Simulation summary

Pm-3m MgAu(111) on I41/a BaWO4(001) by r²SCAN+rVV10 with HSE06 band edges (remark: this method failed a lab check: a barrier's change between two metals on one substrate) → barrier height Φ_Bn 1.21 eV, barrier height Φ_Bp 5.00 eV
Im-3m Fe(100) on P4mm BaTiO3(100) by r²SCAN+rVV10 with HSE06 band edges (remark: this method failed a lab check: a barrier's change between two metals on one substrate) → barrier height Φ_Bn 0.821 eV, barrier height Φ_Bp 2.46 eV